Computed values

1. Pt₃Al (Pm3̄m, no. 221): PET-MAD-S 1.6 (machine-learned potential) V/N 14.8 Å^3/atom
2. Ti3Nb (Pmmn): DFT-r2SCAN V/N 17.4 Å^3/atom